DFT results

| Crystal | Space group | System | Method | ab-plane electron-phonon resistivity at 300 K [micro-ohm cm] | Phonon-limited resistivity along the c axis at 300 K [micro-ohm cm] | Electron-phonon coupling strength λ | Electronic MFP λe (T = 300 K) [nm] |
|---|---|---|---|---|---|---|---|
| SrY2Al9 | R-3m | on the lattice of LaY2Al9 | DFT (PBEsol) | 27.67 | 35.78 | 0.315 | 7.588 |
| SrZnPd2Ga | I-4m2 | - | DFT (r2SCAN) | 12.03 | 26.92 | 0.400 | 9.242 |